Simulation summary

## NbCo4Ni3Si4 in Pm
PET-OMat-S (machine-learned potential) results
remark: without LO-TO splitting
maximum zone-center phonon frequency (no LO-TO splitting): 446 cm^-1

## CdPtF6 in R-3m
DFT (PBEsol) results
remark: without LO-TO splitting
maximum zone-center phonon frequency (no LO-TO splitting): 585 cm^-1

## trigonal Ge5Si in #164
r2SCAN meta-GGA results
remark: without LO-TO splitting
maximum zone-center phonon frequency (no LO-TO splitting): 399 cm^-1

## HfTa3C4 in Pm-3m, +2% biaxial strain in the (111) plane
DFT (PBE) results
remark: without LO-TO splitting
maximum zone-center phonon frequency (no LO-TO splitting): 627 cm^-1

## orthorhombic Sn3SSe2 in #71
DFT (PBEsol) results
remark: without LO-TO splitting
maximum zone-center phonon frequency (no LO-TO splitting): 172 cm^-1

## rhombohedral Lu4Ti3O12 in #148
DFT (PBE) results
remark: without LO-TO splitting
maximum zone-center phonon frequency (no LO-TO splitting): 741 cm^-1

## trigonal HgZn2SeTe2 in #156, +4.5% isotropic strain within the (10-10) plane
PET-OMAD-S (machine-learned potential) results
remark: without LO-TO splitting
maximum zone-center phonon frequency (no LO-TO splitting): 190 cm^-1

## tetragonal TaNbIr2 in #123, -1.6% isotropic strain within the (001) plane
DFT (PBEsol) results
remark: without LO-TO splitting
maximum zone-center phonon frequency (no LO-TO splitting): 222 cm^-1

## half-Heusler LiAlGe
r2SCAN meta-GGA results
remark: without LO-TO splitting
maximum zone-center phonon frequency (no LO-TO splitting): 343 cm^-1

## trigonal Co2VSi6 in #164
PET-OMat-S (machine-learned potential) results
remark: without LO-TO splitting
maximum zone-center phonon frequency (no LO-TO splitting): 396 cm^-1

## trigonal HgMg2S2Se in #156
DFT-LDA results
remark: doubtful; without LO-TO splitting
maximum zone-center phonon frequency (no LO-TO splitting): 364 cm^-1

## NbSe2, sheet, +0.75% biaxial strain in its plane
DFT-LDA results
remark: without LO-TO splitting
maximum zone-center phonon frequency (no LO-TO splitting): 292 cm^-1

## tetragonal Sr2ScNbO6 in #123
MACE-MPA-0 (machine-learned potential) results
remark: without LO-TO splitting
maximum zone-center phonon frequency (no LO-TO splitting): 793 cm^-1

## hexagonal CoPt in #194
EAM (force field) results
remark: without LO-TO splitting
maximum zone-center phonon frequency (no LO-TO splitting): 254 cm^-1

## CdGeTi2O6 in R3, on the lattice of MgGeTi2O6
DFT (PBE) results
remark: without LO-TO splitting
maximum zone-center phonon frequency (no LO-TO splitting): 667 cm^-1

## hexagonal Be (beryllium) in #194, pressurized to 16 GPa
DFT (PBEsol) results
remark: without LO-TO splitting
maximum zone-center phonon frequency (no LO-TO splitting): 804 cm^-1

## monoclinic SrSeS in #9
DFT-LDA results
remark: without LO-TO splitting
maximum zone-center phonon frequency (no LO-TO splitting): 321 cm^-1

## hexagonal V6SiGe in #187
PET-OMAD-S (machine-learned potential) results
remark: without LO-TO splitting
maximum zone-center phonon frequency (no LO-TO splitting): 367 cm^-1

## rhombohedral TlAlP2 in #160
MACE-MPA-0 (machine-learned potential) results
remark: without LO-TO splitting
maximum zone-center phonon frequency (no LO-TO splitting): 401 cm^-1

## cubic Ti3Co5 in #229
SevenNet-l3i5 (machine-learned potential) results
remark: without LO-TO splitting
maximum zone-center phonon frequency (no LO-TO splitting): 228 cm^-1

## trigonal CdHgSeTe in #156
DFT (PBE) results
remark: without LO-TO splitting
maximum zone-center phonon frequency (no LO-TO splitting): 149 cm^-1

## Sn2GeCdO4, sheet, fixed Sn2GeZnO4 cell
MACE-MPA-0 (machine-learned potential) results
remark: without LO-TO splitting
maximum zone-center phonon frequency (no LO-TO splitting): 528 cm^-1

## cubic Mg2OsH6 in #225
DFT (PBEsol) results
remark: without LO-TO splitting
maximum zone-center phonon frequency (no LO-TO splitting): 2097 cm^-1

## orthorhombic AlW in #65, fixed TiW cell
DFT-LDA results
remark: without LO-TO splitting
maximum zone-center phonon frequency (no LO-TO splitting): 352 cm^-1